DFT results

Task: estimate the r2SCAN+rVV10 result for Sb-doped polar orthorhombic HfO2 (Pca2₁) with Sb on 18.8% of cation sites and charge-compensating vacancies on 4.69% of O sites (0 GPa, Hf26Sb6O61 quasirandom supercell, single configuration).
Answer: average AIM (Bader) charge of Sb 1.99 e, average AIM (Bader) charge of Hf 2.72 e and average AIM (Bader) charge of O -1.36 e